Calculated properties

* amorphous InGaZnO4, O atom (bonded to 3 In and 1 Ga; 2.98 Å from the defect) at an O vacancy holding one H (charge +1; as H on metal; the missing O was bonded to 1 In, 1 Ga and 1 Zn; nearest metals In at 1.9 Å, Ga at 2.3 Å, Zn at 2.4 Å, In at 2.8 Å and In at 3.4 Å): HSE06 on r2SCAN geometries (remark: such values missed their lab check; a learned potential made the glass; the sign means little, as η is near 1) NQCC C_Q for ¹⁷O 3.68 MHz